BiLiSr in Pnma was studied in optB88-vdW, where its formation energy equals -0.93 eV atom⁻¹.

Within DFT-r2SCAN, BeLi6O4 in C2/c is found to have a formation energy of -2.12 eV atom⁻¹.

Sb2Sn in P-3m1 was studied in r²SCAN+rVV10, where its formation energy equals 0.04 eV atom⁻¹.

Within DFT-PBEsol, BiC4Li4 in R-3m is found to have a formation energy of -0.20 eV atom⁻¹.

Ba2Ge in P-62m was studied in DFT-r2SCAN, where its formation energy equals -0.60 eV atom⁻¹.

Within r²SCAN+rVV10, GePdSe in P2_13 is found to have a formation energy of -0.42 eV atom⁻¹.

CoPa3Sn3Tc2 in P-62m was studied in DFT-r2SCAN, where its formation energy equals -0.37 eV atom⁻¹.

Within DFT-PBEsol, HfHg4TiZr2 in P4/mmm is found to have a formation energy of -0.23 eV atom⁻¹.

MgSbSiF9 in R3c was studied in r²SCAN+rVV10, where its formation energy equals -3.24 eV atom⁻¹.

Be5PtTe6 in P42/mmc was studied in DFT-r2SCAN, where its formation energy equals -0.44 eV atom⁻¹.

AgAlBe2MgTe5 in C2 was studied in r²SCAN+rVV10, where its formation energy equals -0.51 eV atom⁻¹.

GeO6W2 in P4_2/mnm was studied in r²SCAN+U, where its formation energy equals -1.96 eV atom⁻¹.

Within DFT-r2SCAN, ZnBe15O16 in P3m1 is found to have a formation energy of -2.85 eV atom⁻¹.

Mn2O6Pt in Pnnm was studied in r²SCAN+U, where its formation energy equals -1.46 eV atom⁻¹.

Within vdW-DF3-opt2, SeTe3Y in P4/nmm is found to have a formation energy of -0.84 eV atom⁻¹.

PZT 50/50 in I4mm was studied in DFT-r2SCAN, where its formation energy equals -2.61 eV atom⁻¹.

Within DFT-r2SCAN, L12 Pd3Pt in Pm-3m is found to have a formation energy of -0.02 eV atom⁻¹.

Within DFT-r2SCAN, CuFeTeSe in Pmm2 is found to have a formation energy of -0.21 eV atom⁻¹.

Within r²SCAN+rVV10, NaCu3S2 in R-3m is found to have a formation energy of -0.45 eV atom⁻¹.

PRhS in Pbca was studied in r²SCAN+rVV10, where its formation energy equals -0.86 eV atom⁻¹.

Within DFT-r2SCAN, BaBe2P2 in I4/mmm is found to have a formation energy of -0.86 eV atom⁻¹.

AlCTi2 in R-3m was studied in DFT-r2SCAN, where its formation energy equals -0.74 eV atom⁻¹.

Ag2CuZn3 in P-62m was studied in DFT-r2SCAN, where its formation energy equals -0.03 eV atom⁻¹.

Within DFT-r2SCAN, Cu2LiSn in Pmmn is found to have a formation energy of -0.15 eV atom⁻¹.